First-principles data

[r2SCAN+rVV10] Zr2Si2AsTe [P4mm]: calculated density = 6.30 g/cm³, energy above the lowest-energy combination of other phases = 36 meV per atom, crystal binding energy relative to isolated atoms = 5.40 eV/atom, density of states at the Fermi energy = 0.28 per eV per atom
[r2SCAN meta-GGA] Li2ThO3 [C2/c, No. 15]: calculated density = 5.72 g/cm³, crystal binding energy relative to isolated atoms = 5.84 eV/atom
[r2SCAN meta-GGA] Yb4Sb2S [I-42d, No. 122]: calculated density = 8.56 g/cm³, energy above the lowest-energy combination of other phases = 111 meV per atom, crystal binding energy relative to isolated atoms = 3.75 eV/atom
[r2SCAN meta-GGA] KAu2 [Fd-3m, No. 227]: calculated density = 10.68 g/cm³, energy above the lowest-energy combination of other phases = 8 meV per atom, crystal binding energy relative to isolated atoms = 2.89 eV/atom, density of states at the Fermi energy = 0.28 per eV per atom
[DFT (PBEsol)] L12 Pt3Ge: calculated density = 18.21 g/cm³, density of states at the Fermi energy = 0.37 per eV per atom
[r2SCAN meta-GGA] PbLaO2Cl [C2/m, No. 12]: calculated density = 6.47 g/cm³, crystal binding energy relative to isolated atoms = 5.32 eV/atom
[r2SCAN+rVV10] germanium oxide (GeO2) [P41212, No. 92]: calculated density = 4.14 g/cm³, energy above the lowest-energy combination of other phases = 123 meV per atom, crystal binding energy relative to isolated atoms = 5.03 eV/atom; vs observed: GeO2 (phase not stated): cohesive energy 340.9 kcal/mol, or 4.928 eV per atom (atomization energy per formula unit); GeO2 (rutile structure, P42/mnm): density 6.279 g/cm³ (298 K)
[rev-vdW-DF2] MoAsTe2 [P-3m1]: calculated density = 6.97 g/cm³, energy above the lowest-energy combination of other phases = 9 meV per atom
[r2SCAN meta-GGA] mercury(II) fluoride (HgF2) [Pnma, No. 62]: calculated density = 10.19 g/cm³, energy above the lowest-energy combination of other phases = 9 meV per atom, crystal binding energy relative to isolated atoms = 2.35 eV/atom; vs observed: HgF2 (Fm-3m): cohesive energy 2.25 eV per atom (heats of formation)
[r2SCAN meta-GGA] Sc2MgOs [P4/mmm, No. 123]: calculated density = 6.22 g/cm³, energy above the lowest-energy combination of other phases = -18 meV per atom, crystal binding energy relative to isolated atoms = 4.84 eV/atom, density of states at the Fermi energy = 0.35 per eV per atom
[r2SCAN+rVV10] thallium hexafluoroantimonate (TlSbF6) [R-3, No. 148]: calculated density = 5.95 g/cm³, energy above the lowest-energy combination of other phases = -167 meV per atom, crystal binding energy relative to isolated atoms = 3.81 eV/atom
[r2SCAN meta-GGA] Ti2Ge2SbTe [P4mm]: calculated density = 7.12 g/cm³, energy above the lowest-energy combination of other phases = 26 meV per atom, crystal binding energy relative to isolated atoms = 4.17 eV/atom, density of states at the Fermi energy = 0.34 per eV per atom
[optB86b-vdW] PbTi4Cl4 [P-3m1, No. 164]: calculated density = 4.77 g/cm³, energy above the lowest-energy combination of other phases = 65 meV per atom, density of states at the Fermi energy = 0.28 per eV per atom
[r2SCAN meta-GGA] LiCuAs2 [P21/c]: calculated density = 5.21 g/cm³, energy above the lowest-energy combination of other phases = 133 meV per atom, crystal binding energy relative to isolated atoms = 3.00 eV/atom, density of states at the Fermi energy = 0.08 per eV per atom
[DFT (PBEsol)] Al4Ge7Si2As3 [P-4m2, No. 115]: calculated density = 4.13 g/cm³, density of states at the Fermi energy = 0.11 per eV per atom
[r2SCAN meta-GGA] KNbWO6 [Ima2]: calculated density = 4.81 g/cm³, energy above the lowest-energy combination of other phases = -6 meV per atom, crystal binding energy relative to isolated atoms = 6.19 eV/atom